crystal; space group; theory; remark; undoped conductivity over relaxation time (300 K) [×10¹⁸ per Ω m s]; undoped conductivity over relaxation time (600 K) [×10¹⁸ per Ω m s]; undoped conductivity over relaxation time (900 K) [×10¹⁸ per Ω m s]
AuAsSe; Pca21; r²SCAN + SOC; The undoped crystal's own electrons and holes change the coefficient by 10 μV/K or more up to 10¹⁹ per cm³ at 600 K and up to 10¹⁹ at 900 K, and the second set's often at heavier doping and lower temperature too. Those values, of which some even have their sign reversed, hang on the gap, and on giving electrons and holes the same relaxation time. r2SCAN usually makes a gap too narrow. HSE06 gives these bands a gap of 0.71 eV; 0.00054; 0.11; 0.83